{"compound": "gaseous Mo(iPrCp)⁻", "system": "septet, anion of: (isopropylcyclopentadienyl)molybdenum", "method": "r2SCAN-D4//ωB97X-D3(BJ)", "remark": "the singlet is spin-contaminated, so the true gap may differ much", "electronic energy of the singlet relative to the septet [eV]": 0.87}
{"compound": "α-gallium(III) nitride", "system": "substitutional Si on the N site, minimum-energy configuration at every charge state", "method": "hybrid DFT (HSE06)", "remark": "not checked against measurements", "relaxation volume (charge -1, Fermi level at the valence band top) [Å³]": 18.7, "relaxation volume (charge -1, Fermi level at the conduction band bottom) [Å³]": 12.6, "slope of the formation energy with tensile biaxial strain in the (001) plane (charge -1, Fermi level at the valence band top) [meV/%]": -315, "slope of the formation energy with tensile strain under uniaxial stress along [100] (charge -1, Fermi level at the valence band top) [meV/%]": -107}